DFT results

When VCuCd₂ intermetallic [#123] is calculated with GGA-PBEsol (remark: not the ground state), the bulk modulus is 96 GPa.

When perovskite O₃RuY is calculated with r2SCAN+rVV10, the net moment is 0.20 μB/atom.

When CO₅PuRb [#194] is calculated with r²SCAN (remark: doubtful), the elastic constant C44 is 20.39 GPa, the Poisson's ratio (Hill average) is 0.208, the longitudinal speed of sound in a polycrystal is 3.457 km/s, the transverse speed of sound in a polycrystal is 2.098 km/s and the elastic Debye temperature is 278.9 K.

When Nb₃W₅ intermetallic [#229] is calculated with HSE, the volume is 16.4 Å³/atom.

We ran MACE-MPA-0 (machine-learned potential) on palladium iron boride (PdFe₅B₂) [#71] and found that its energy of formation is -0.06 eV/atom.

When CoNiAl2 [P4/mmm] is calculated with HSE, the calculated band gap is 0.00 eV.

We ran SevenNet-0 (machine-learned potential) on Al₂Li₂S₆Si [#9] (remark: without LO-TO splitting) and found that its top optical phonon is 511 cm-1.

We ran CAM-B3LYP on strontium titanium lead oxide (Sr₂TiPbO₆) [#148] and found that its calculated band gap is 6.29 eV.

When FNb₂O₇Sb [#65] (ε_biax = +1.5% in the (001) plane) is calculated with HSE, the lattice constant a is 6.519 Å, the lattice constant b is 10.86 Å, the lattice constant c is 3.793 Å, the density is 5.426 g/cm³, the mean distance to the nearest neighbour is 1.968 Å and the shortest distance from F to its first shell of neighbours is 2.139 Å.

When Rb₂SbScSe₄ [#10] is calculated with r²SCAN, the calculated band gap is 1.54 eV.

When As₃Ga₂In₂P [#216] is calculated with PET-MAD-S 1.6 (machine-learned potential), the energy relative to the Cmm2 order is 13.10 meV/atom.

When C₆H₁₂Te₂ [#2] (cell parameters taken from C₆H₁₂Se₂) is calculated with rVV10, the mean electron mass is 1.59 m_e.

When C₂Ge₃Pb₅ [#160] is calculated with HSE, the calculated band gap is 0.00 eV.

We ran optPBE-vdW on Ba₅Ga intermetallic [#123] and found that its energy of formation is -0.13 eV/atom.

We ran GW (G₀W₀@HSE06) on Pb₃S₂Te [#164] and found that its calculated band gap is 0.88 eV.

We ran BEEF-vdW on ZrCrGe [I4/mmm] (remark: not the ground state; doubtful) and found that its calculated band gap is 0.00 eV.